Within r2SCAN+rVV10 with HSE06 band edges, CaFI on WSeTe (remark: this method failed a lab check: barrier for holes) is found to have an Ev(bottom layer) - Ev(top layer) of 2.41 eV. Within r2SCAN+rVV10 with HSE06 band edges, a vertical CdPSe3/bismuth telluride heterostructure of monolayers (remark: this method failed a lab check: barrier for holes) is found to have an Ev(bottom layer) - Ev(top layer) of 0.622 eV.